DFT-PBEsol gives LaYFe<sub>2</sub>CGe<sub>2</sub> in Cm a formation energy per atom of -0.64 eV per atom.